First-principles data

| Compound | Space group | Theory | Result |
|---|---|---|---|
| YSc2MgO | P4/mmm, No. 123 | r2SCAN | electric field gradient Vzz at Y -0.67 ×10²¹ V/m²; EFG asymmetry parameter η at the Y site 0.00; electric field gradient Vzz at Sc -1.42 ×10²¹ V/m²; EFG asymmetry parameter η at the Sc site 0.13; abs(CQ) for Sc 7.58 MHz; maximum scandium nuclear quadrupole resonance (NQR) frequency 1.62 MHz |
| LiYbAlF6 | P-31c, No. 163 | r2SCAN shifted to the HSE06 gap | direct absorption onset at α = 1 μm⁻¹ 5.00 eV; computed offset of the absorption onset above the band gap 2.04 eV; direct absorption onset at α = 10 μm⁻¹ 5.74 eV; 589 nm absorption coefficient due to k-conserving transitions 0.00 per μm; theoretical maximum power conversion efficiency of a 0.5 μm thick solar cell from direct absorption 0.4 % |
| Pt3AgB | P-6m2, No. 187 | r2SCAN | spectral position of the reflectivity minimum 430 nm; reflectivity at the dip 47 % |
| Sr2NiAs2 | C2/m, No. 12 | r2SCAN | per-atom electron population of the occupied Ni(3d) states 9.0; EF-referenced center of mass of the occupied Ni 3d partial DOS -1.50 eV; per-atom electron population of the occupied As(4s) states 1.7; EF-referenced center of mass of the occupied As 4s partial DOS -10.48 eV; per-atom electron population of the occupied As(4p) states 4.4; EF-referenced center of mass of the occupied As 4p partial DOS -2.46 eV |
| Na5PuO5 | C2/m | r2SCAN+U | NN Pu–O separation 2.10 angstrom; NN Na–O separation 2.24 angstrom |
| Ca4Ni3In16 | P4/mmm, No. 123 | r2SCAN | single-crystal elastic constant C11 96.8 GPa; single-crystal elastic constant C12 44.2 GPa; single-crystal elastic constant C13 34.3 GPa; single-crystal elastic constant C33 98.8 GPa; single-crystal elastic constant C44 24.8 GPa; single-crystal elastic constant C66 36.9 GPa |
| Ba5S4I | C2/m, No. 12 | r2SCAN+rVV10 | heat of formation -2.28 eV per atom |
| Mn7ZnN2 | P4/mmm, No. 123 | r2SCAN | perceptual lightness L* 75; CIELAB red-green coordinate a* 0.00; color parameter b* 2; C* (CIELAB color) 2 |